Simulation summary

- SnSiGe4C2 in Pm, no. 6: GFN1-xTB (tight binding) (remark: doubtful: the cell and its end members may not have kept one structure) ΔH_mix relative to SnSi5C2 (Pmm2) and SnGe5C2 (Pmm2) -83.17 meV atom⁻¹
- SnSi2Ge3C2 in Pmm2: r2SCAN (remark: doubtful: the cell and its end members may not have kept one structure) ΔH_mix relative to SnSi5C2 (Pmm2) and SnGe5C2 (Pmm2) 17.06 meV atom⁻¹